We ran HSE06 on interstitial C near the interface of SiO2 on the polar faces of 4H-SiC (model 3) (4.9 Å into the amorphous SiO2 from interface 1, the Si face, (0001), of 4H-SiC against SiO2, bonded to 1 O + 1 Si at charge +2, bonded to 1 O + 2 Si at charge -1) (remark: one site in one model; a metastable level; includes a wider rearrangement of the stack; this method missed its lab check; includes rebonding) and found that its E_opt(+1 → 0) above EV of 4H-SiC is 2.52 eV, its energy gained by relaxing the defect in charge state 0 from the geometry of charge state +1 is 2.43 eV and its configuration-coordinate difference ΔQ between the +1 and 0 charge states is 15.5 amu^½ Å.